{"compound": "Si(111)–SiO2 interface", "system": "Si atom (bonded to 4 Si at 2.31 to 2.35 Å; 4.0 Å from the defect's centre; 4.2 Å into the Si from the interface) at a Si vacancy (charge -1; spin moment 1 μB; 0.9 Å into the Si from the interface) in a stack", "method": "PBEsol ΔSCF on HSE06 geometries", "remark": "atoms' shifts narrowly missed their lab check; one small model of the interface; the carrier is trapped on other atoms nearby; the frozen core made Si's shifts 12% too large in test molecules", "Si 2p ΔBE, final-state part (with defect minus without, same atom) [eV]": -0.02}
{"compound": "gallium nitride (GaN)", "system": "S at the N position paired with a N-site vacancy, charge +1, spin 1/2, about C1 symmetry", "method": "r2SCAN on HSE06 geometries", "combined contribution of all gallium atoms to the net spin magnetisation [electrons]": 0.62, "combined contribution of all nitrogen atoms to the net spin magnetisation [electrons]": 0.38, "combined contribution of all sulfur atoms to the net spin magnetisation [electrons]": 0.00}
{"compound": "4H-SiC", "system": "Mg at the Si position paired with Ti at the Si position, 4H polytype, charge 0, spin 1, on the quasi-cubic site of Si and the quasi-cubic site of Si, about C1 symmetry, nucleus: C with 3 Si at 1.85 to 1.87 Å and 1 Mg at 2.14 Å, with the most spin", "method": "HSE06", "remark": "the ground state is unsure", "isotropic HFCC for ¹³C [MHz]": 20.7, "b(¹³C) (where A∥ = a + 2b) [MHz]": 23.8, "N↑ − N↓ in the atom's Voronoi cell [electrons]": 0.506, "net s-electron spin within the atom's projector augmented-wave sphere [electrons]": 0.015, "p contribution to the site's PAW-sphere spin magnetisation [electrons]": 0.272}
{"compound": "sixfold-coordinated site on the α-AlF3 (01-12) surface", "system": "reaction Al(py)* + 3 F* → Al vacancy + AlF3(py)(g) (py = pyridine) at a top Al atom (originally bonded to 6 F), 1.92 nm² cell", "method": "RPBE//r2SCAN+rVV10", "remark": "not checked against measurements; a state may be metastable", "energy cost of releasing the etch product from the surface into the gas phase [eV]": 2.62}
{"compound": "dication [Mn(C2H3O2)(H2O)5]²⁺ in water", "system": "octahedral, quintet, ligand bound by 1 carboxyl O; ligand, in any protonation state: acetate", "method": "B3LYP-D4/C-PCM with 12 explicit outer waters", "mean manganese–carboxyl oxygen bond length [Å]": 1.904, "average Mn–OH₂ bond length [Å]": 2.067, "no. of H-bonds donated to outer H₂O": 9, "number of HOH···solute hydrogen bonds from the outer waters": 1}
{"compound": "reaction Ru(dmbd)(CO)3* → Ru(CH3C(CH2)C(CH2)CH2)(CO)3* + H* on Ru(10-15) precovered with 11.8 H per nm²", "system": "1.69 nm² cell, dmbd: 2,3-dimethylbutadiene", "method": "RPBE//rev-vdW-DF2", "transition-state energy relative to the gas-phase reactant [eV]": 2.38}
{"compound": "amorphous In-Ga-Zn oxide (In:Ga:Zn = 1:1:2)", "system": "O atom (bonded to 2 In and 1 Ga; 3.56 Å from the defect) at an O vacancy holding one H (charge -1; as H on metal; the missing O was bonded to 1 In, 1 Ga and 2 Zn; nearest metals In at 1.6 Å, Ga at 1.6 Å, Zn at 2.5 Å, Ga at 2.9 Å and Zn at 2.9 Å)", "method": "r²SCAN", "remark": "such values missed their lab check; a learned potential made the glass; metals trap two of the electrons, and in HSE06 such forms are almost never as stable as charge +1; the sign means little, as η is near 1", "¹⁷O NMR quadrupolar coupling parameter C_Q [MHz]": 4.09, "asymmetry parameter η of the electric field gradient tensor": 0.97}
{"compound": "hcp Ru(0001) / 4 atomic planes of bcc Nb(110) / hcp Ru(0001) junction", "system": "listed from the bottom up, matched at 11:9:11 surface cells, strained by up to 0.2%, each crystal's close-packed rows turned from the last one's by 5° then 5°", "method": "LAK + Landauer transport", "remark": "the same calculation in r2SCAN missed its lab check on sharp joins of pure metals; an idealized interface", "area-normalized resistance [fΩ m²]": 1.36, "mean electron reflectivity [%]": 69.7, "Landauer conductance per unit area [×10¹⁵ S/m²]": 0.5138}